DFT results

Task: estimate the optB88-vdW//rev-vdW-DF2 result for Ru(CH3C(CH)C(CH2)CH3)(CO)3* → Ru(CO)3* + CH3C(CH)C(CH2)CH3* on Ru(10-15) (remark: the same calculation in rev-vdW-DF2 missed its lab check).
Answer: activation barrier from the adsorbed reactant 0.45 eV

Q: What does RPBE//rev-vdW-DF2 give for the reaction Rh(Me-amd)(CO)2* → Rh(CO)2* + Me-amd* on Rh(111) (Me-amd: N,N'-dimethylacetamidinate)?
A: The activation barrier from the adsorbed reactant is 0.38 eV and the energy of the transition state relative to the gas-phase reactant is -0.59 eV.